Simulation summary

Compound; Symmetry; Functional; Atomic volume [Å³/atom]
Li2AgMg2In3S8; P-4; r²SCAN; 23.2
Cu3LiO6Si2; #12; HSE06; 9.3